| Compound | Symmetry | System | observed | Functional | Remark | Result |
|---|---|---|---|---|---|---|
| ScNi5 | F-43m, cubic | biaxial ε∥ = +1.6%, (111) plane | - | HISS | without LO-TO splitting | top optical phonon 394 cm-1 |
| LaNiCuZn | R3m | on the lattice of YNiCuZn | - | DFT-LDA | - | density of states within about 0.2 eV of the Fermi level 0.627 states/eV per atom; mean Fermi velocity 4.234 10⁵ m/s |
| CaYZn2Ge2 | P-3m1, trigonal | - | - | HSEsol | - | density of states within about 0.2 eV of the Fermi level 0.276 states/eV per atom; shear modulus (Hill average) 47.52 GPa; Young's modulus (Hill average) 115.9 GPa; elastic constant C11 174.0 GPa; elastic constant C12 34.75 GPa; elastic constant C13 42.80 GPa |
| AgRhS2 | R-3m | - | - | DFT (PBEsol) | - | energy of formation -0.4 eV/atom |
| Ca2PdH4 | I4/mmm, tetragonal | - | - | PET-MAD-S 1.6 (machine-learned potential) | - | volume 12 Å³/atom |
| Sc3LiIn3Si2 | P-62m, hexagonal | constrained to the Sc3CuIn3Si2 lattice | - | DFT-LDA | - | density of states within about 0.2 eV of the Fermi level 0.476 states/eV per atom |
| magnesium telluride (MgTe) | P42/mnm, tetragonal | - | MgTe (zincblende, F-43m): band gap = 3.4 eV (direct, low temperature) | B1WC | - | calculated band gap 3.3 eV |
| wurtzite-derived Zn2PN3 | - | ε_biax = +2% in the (010) plane, all other strains zero | - | r²SCAN+D4 | - | calculated smallest direct gap 3.608 eV |
| niobium disilicide (NbSi2) | Cmcm, orthorhombic | - | - | r2SCAN meta-GGA | without LO-TO splitting | top optical phonon 449 cm-1 |
| MnFe3 | Pm-3m, cubic | - | - | revTPSS | - | volume 12 Å³/atom |
| HfCoZn | Cmcm | +0.75% uniaxial strain along [100] | - | WC | - | density of states within about 0.2 eV of the Fermi level 0.542 states/eV per atom |
| ZnGeTeO6 | P312, trigonal | - | - | SevenNet-l3i5+D3(BJ) (machine-learned potential) | - | elastic constant C44 36.54 GPa; Poisson's ratio (Hill average) 0.322; longitudinal speed of sound in a polycrystal 5.882 km/s; transverse speed of sound in a polycrystal 3.016 km/s; elastic Debye temperature 451.3 K |
| orthorhombic potassium metaniobate | - | biaxial ε∥ = -1.2%, (001) plane | - | r2SCAN meta-GGA | - | energy relative to the unstrained cell 4.114 meV/atom; mean in-plane stress, positive in tension -4.278 GPa |
| NbVN2 | Imm2, orthorhombic | ε_[001] = +1.2%, uniaxial | - | HSE12s | - | density of states within about 0.2 eV of the Fermi level 0.042 states/eV per atom |
| yttrium orthoniobate (YNbO4) | Cmmm, orthorhombic | - | - | SevenNet-l3i5+D3(BJ) (machine-learned potential) | - | energy of formation -3.0 eV/atom |
| TaNb2Al | P4/mmm, tetragonal | - | - | HSE06 hybrid DFT | - | elastic constant C33 276.2 GPa; elastic constant C44 67.73 GPa; Poisson's ratio (Hill average) 0.326; longitudinal speed of sound in a polycrystal 5.353 km/s; transverse speed of sound in a polycrystal 2.720 km/s; elastic Debye temperature 351.0 K |